Calculated properties

formula & space group & functional & optical permittivity ε$_{opt}$ & optical index n & birefringence & normal-incidence reflectance below the band gap & high-frequency polarizability α$_∞$ [Å³ per formula unit] \\
\hline
RbVSe2 & Fddd & hybrid DFT (HSE06) & 5.42 & 2.33 & 0.864 & 0.159 & 17.2 \\